Simulation summary

Calculations on Sr$_2$BiInO$_6$ (P2$_1$/c, no. 14) with r2SCAN meta-GGA yield a rms displacement along one axis at 0 K (Sr) of 0.041 Å, a rms displacement along one axis at 0 K (Bi) of 0.026 Å, a rms displacement along one axis at 0 K (In) of 0.032 Å and a rms displacement along one axis at 0 K (O) of 0.061 Å.